Calculated properties

1. bare TiN(100) substrate compared with an amorphous Si3N4 substrate exposing 4.3 NH2 and 4.3 NH sites per nm², initial uptake of (2,4-dimethylpentadienyl)(ethylcyclopentadienyl)ruthenium after the inhibitor 3-hexyne (100 Pa; a layer with a one-molecule gap in each cell wherever it stays), precursor gas at 10 Pa: transition-state theory on rev-vdW-DF2//r2SCAN+rVV10 (no better than guessing on published processes) (remark: this method missed its lab check on sticking probabilities; first steps on ideal surfaces, not a film's selectivity; one patch of a glass that a learned potential made; the limits are for a further step that takes 1 s or no time; the slab has a lower form; this approach missed its lab check on selectivity; uptake on Si3N4 may be too low; uptake on TiN(100) may be too low) lower limit of lg(r_TiN(100)/r_Si3N4) at 150 °C 0.1, lower limit of lg(r_TiN(100)/r_Si3N4) at 250 °C 3.3, log10 of the TiN(100)/Si3N4 uptake rate ratio, upper limit, at 150 °C 10.7, log10 of the TiN(100)/Si3N4 uptake rate ratio, upper limit, at 250 °C 7.4